DFT results

crystal, system, method, remark, unit-cell parameter a [Å]
"In-substituted Al₀.₆₇Sc₀.₃₃N in the zinc blende structure, with an In cation site fraction of 8.33%", "zero stress, one Al₂₈Sc₁₆In₄N₄₈ special quasirandom structure (SQS)", DFT-r2SCAN, not checked against measurements, 4.587